DFT results

At the hybrid DFT (HSE06) level, W3HfC4(010) (C2/m, No. 12) (6.2 Å film) shows a work function φ of 4.09 eV.

At the hybrid DFT (HSE06) level, Ni3Pt (R-3m, No. 166) (remark: doubtful) shows a cell volume per atom of 12.6 A^3/atom.

According to HSE12s, the (110) surface of V5W4Cr (P4/mmm) (4.3 Å film) has a density of states within about 0.2 eV of the Fermi energy of 1.131 states/eV per atom.

At the rVV10 level, PdBr3 (C2/m, No. 12) shows an E_form of -0.54 eV atom⁻¹.

According to PET-MAD-S 1.6 (machine-learned potential), In2Mg2Sr2Ba(11-20) (R-3m, No. 166) (10.4 Å film) has a surface energy per unit area of 0.62 J m⁻².

According to vdW-DF2, NiRu2Y3(110) (P4/mmm, No. 123) (9.5 Å film) has a density of states within about 0.2 eV of the Fermi energy of 0.853 states/eV per atom.

At the optPBE-vdW level, ordered Mg0.4Zn0.6S0.8Se0.2(100) (I-4m2, No. 119) (5.8 Å film) shows an electron affinity of 3.76 eV.

According to DFT (r2SCAN), Ni9Nb4Ti2 (Cm, No. 8) has a cell volume per atom of 13.1 A^3/atom.

At the GAM level, Zn2Ni3Ti(110) (P4/mmm, No. 123) (7.7 Å film) shows a work function φ of 4.09 eV.

At the BEEF-vdW level, aluminum at the tin position in Hg3SnSe4 (I-42m, No. 121) (1 in 4) shows a theoretical HOMO-LUMO energy gap ΔEHL of 0.000 eV.

At the WC level, Si substituting for Ge in ZnGeO3 (Pnma) (1 in 8) (remark: doubtful: it includes the strain energy of another functional's geometry) shows a ΔE_sub of -3.09 eV.

At the DFT (r2SCAN) level, gold at the silver position in orthorhombic AgCNS (1 in 8) (remark: doubtful) shows a cell length b of 11.13 Å and a unit-cell parameter c of 4.082 Å.

According to DFT (PBEsol), a neutral rhodium vacancy (site 2 of 4) in Rh5Ir3 (Pmm2, No. 25) (32-atom cell) has a density of states within about 0.4 eV of the Fermi energy of 1.179 states/eV per atom.

At the DFT (LDA) level, AlHg2AgSe4(100) (I-42m, No. 121) (15.0 Å film) shows an ionization energy of 6.08 eV.

According to hybrid DFT (HSE06), In2TaTi3(10-10) (P-3m1, No. 164) (12.1 Å film) has a work function φ of 4.00 eV.

According to DFT (PBEsol), the (110) surface of Ni2AuCu (P4mm) (3.8 Å film) (remark: doubtful) has a net magnetic moment μ of 0.26 μ_B/atom.